At the HSE06 level, vacancy-ordered double perovskite Cs2PbCl6 [Fm-3m] shows a calculated energy band gap of 2.6 eV.
According to r2SCAN, CaSnSSe [Pmm2] has a formation energy of -1.4 eV per atom.